Computed values

At the LDA level, Ga2Al4AsPSb4 [P3m1] (remark: doubtful: it includes the strain energy of another functional's geometry) shows an energy of mixing from GaAl2PSb2 and GaAl2AsSb2 in the P3m1 structure of -0.588 meV/atom.